Calculated properties

- the reactant complex of the gas-phase oxidative addition Pt(CH3)2(CO) + Cl2 → Pt(CH3)2Cl2(CO), singlet: ωB97X-D3(BJ) S − S(separated reactants) at 298 K and 1 bar -143.5 J/(mol K), Hirshfeld fragment charge (first reactant) -0.15 e